Within r2SCAN, ZnNb6Te8 (P-3) is found to have a DOS at EF with SOC of 0.45 per eV per atom.
Within r2SCAN, Ir5Ga2Si (Pbam) is found to have a ρλ along the worst axis of 37.5 ×10⁻¹⁶ Ω m².
Within r2SCAN, SrMg2Pd3 (P6/mmm) is found to have an abs(CQ) for Mg of 9.89 MHz, a position of the highest-frequency peak in the magnesium NQR spectrum of 2.97 MHz, a Vzz(Pd) of -10.1 ×10²¹ V/m², a Pd-site field-gradient asymmetry parameter of 0.88, an abs(CQ) for Pd of 161 MHz and a position of the highest-frequency peak in the palladium NQR spectrum of 43.3 MHz.
CaPt3P (I4mm) was studied in r2SCAN, where its imaginary dielectric function ε2 (interband only) at 0.5 eV equals 48, its imaginary dielectric function ε2 (interband only) at 0.75 eV equals 31, its imaginary dielectric function ε2 (interband only) at 1 eV equals 21, its imaginary dielectric function ε2 (interband only) at 1.25 eV equals 23, its imaginary dielectric function ε2 (interband only) at 1.5 eV equals 26 and its imaginary dielectric function ε2 (interband only) at 2 eV equals 20.
Within r2SCAN, CsBaRhF6 (F-43m) is found to have a conduction-band effective mass of 2.70 mₑ.
Pd5GaBi (P4/mmm) was studied in r2SCAN, where its CIELAB lightness L* equals 85, its CIELAB red-green coordinate a* equals 0.00, its CIELAB yellow-blue coordinate b* equals 5 and its C* value in CIELAB color space equals 5.
LaYPt4Ge4 (P4mm) was studied in r2SCAN, where its shortest Pt–Ge bond length equals 2.42 angstrom, its shortest Y–Ge bond length equals 3.26 angstrom and its shortest La–Ge bond length equals 3.30 angstrom.
Within r2SCAN, In6Ga3Sn (R32) is found to have an E_form of 0.07 eV atom⁻¹.
Within r2SCAN+rVV10, LiTl2BSe4 (I-4) is found to have an average QTAIM charge of Li of 0.89 e, an average QTAIM charge of Tl of 0.64 e, an average QTAIM charge of B of 0.89 e and an average QTAIM charge of Se of -0.76 e.
Sc2Mn4Cu3C3 (C2/c) was studied in r2SCAN, where its average QTAIM charge of Sc equals 1.66 e, its average QTAIM charge of Mn equals 0.76 e, its average QTAIM charge of Cu equals -0.61 e and its average QTAIM charge of C equals -1.51 e.
Within r2SCAN+rVV10, C10H19NO (P21) is found to have a valence-band separation Ev1 − Ev2 of 0.00 eV.
SrSc4Ag5 (P4/mmm) was studied in r2SCAN, where its unscreened plasma energy of the conduction electrons equals 4.18 eV, its lowest principal unscreened plasma frequency equals 2.76 eV, its lowest plasmon energy equals 10.85 eV, its plasmonic FOM (−Re ε/Im ε) at 633 nm equals 0.29, its solar absorptivity of the opaque material equals 40 % and its luminous transmittance of a 10 nm thick film equals 48 %.
AlCr2VO6 (R3) was studied in r2SCAN+U, where its E_form equals -2.65 eV atom⁻¹.
Ba2LaCu3O6 (P4/mmm) was studied in r2SCAN+U, where its volume per atom equals 15.3 A^3/atom.
AgMgSe2 (P4/mmm) was studied in r2SCAN, where its reflectance at 450 nm equals 5 %, its reflectance at 550 nm equals 43 %, its reflectance at 633 nm equals 40 % and its reflectance at 650 nm equals 38 %.
V8C3N2 (C2/m) was studied in r2SCAN, where its compression modulus equals 239 GPa.